Formula  Space group  System  Method  Remark  Result
Pt2CuZn(11-20) surface  #166  4.1 Å film  optB88-vdW  doubtful: it includes the strain energy of another functional's geometry  surface formation energy 1.81 J m-2
TaNbC2(11-20) surface  #160  6.2 Å film  HSE  -  vacuum work function 3.84 eV
LaPd8In2(010) surface  #2  18.5 Å film  AM05  -  calculated energy gap 0.00 eV
Pt3Ni4  Immm  (010) surface, 3.6 Å film  MACE-MPA-0 (machine-learned potential)  -  surface formation energy 1.93 J m-2
TiTeSe4O12  #2  -  r²SCAN  doubtful  harmonic average of the effective mass of holes over crystal directions 1.488 m0
Nb2VPd9  #123  neutral vacant Pd site (site 1 of 4), 24-atom cell  r²SCAN  -  net spin magnetisation per cell 6.51 Bohr magnetons; largest local magnetic moment (spin contribution) 2.376 Bohr magnetons
IrCo4Al5(101) surface  #123  11.2 Å film  GGA-PBEsol  -  surface formation energy 3.01 J m-2
Mo3S3SeTe2  #8  2D sheet, 2 layers  vdW-DF3-opt1  -  calculated energy gap 0.55 eV
Zn8SeTe7  #8  neutral vacant Te site (site 2 of 5), 32-atom cell  HSE  -  calculated maximum bandgap in the neighbourhood of the Fermi energy 1.900 eV; calculated HOMO-LUMO energy gap ΔEHL 1.900 eV
Y6AsSe5  C2/m  -  GAM  doubtful: it includes the strain energy of another functional's geometry  ΔHf -1.16 eV per atom
TiTaGe  #139  Zr incorporated on the Ta sublattice, 1 in 10  r2SCAN-L  doubtful: it includes the strain energy of another functional's geometry  ΔE_sub 0.23 eV
Ba2Si  Pnma  (010) surface, 13.2 Å film  r2SCAN+SOC  doubtful: it includes the strain energy of another functional's geometry  surface formation energy 0.53 J m-2
AlNbO4  #109  -  r2SCAN+rVV10  -  calculated maximum bandgap in the neighbourhood of the Fermi energy 2.584 eV; calculated HOMO-LUMO energy gap ΔEHL 2.584 eV
Hf4ZrS8Te2  -  neutral Zr-on-Hf antisite (5-fold site) in a sheet, 30-atom cell, from the pure elements  HSE  -  formation energy -0.02 eV
Ba2Ca3Ag2(110) surface  #12  4.2 Å film  rev-vdW-DF2  doubtful: it includes the strain energy of another functional's geometry  surface formation energy 0.56 J m-2
Cs2AuBr7  #139  neutral interstitial Au, 30-atom cell, from the pure elements  DFT-LDA  doubtful: it includes the strain energy of another functional's geometry  formation energy 1.05 eV